Simulation summary

Compound, System, Functional, Remark, net spin moment at charge -2 [μ_B]
corundum (aluminum oxide), Ga_{Al}, HSE06, some electrons of Ga_Al(-2) may be the host's own, 0